- dried amorphous SiO2, with strained, exposed Si and 1.4 free OH per nm², C atom (bonded to 3 H and C; 0.9 Å above the adsorbate-free surface's top heavy atom) of intact adsorbed iPrOH, coverage 0.69 per nm²: r2SCAN on r2SCAN+rVV10 geometries (remark: one small patch, and a learned potential made the glass; the surface is metastable, as it has a lower form; at best metastable, as a reacted form is lower) Bader charge of C (ground state) -0.06 e, Bader charge of C (with the core hole, counting its charge) -1.11 e, adsorbate's gain of Bader electrons with the core hole (which overstates the charge transfer) 0.07
- monoclinic InGaZnO4 (indium gallium zinc oxide) (No. 10), N_O–V_In pair, row-ordered Ga/Zn, charge state +4, C1 symmetry: r2SCAN (remark: the structure may be metastable in r2SCAN) mean distance from N to 2 O neighbours (for the defect's N) 1.233 Å, net spin moment 0 μB
- *CH3C(C)CHCCH3 + *O → *CH3C(C)CHCCH2 + *OH on Ru(0001): rev-vdW-DF2 (remark: not checked against measurements) reaction energy (each species adsorbed separately) 0.45 eV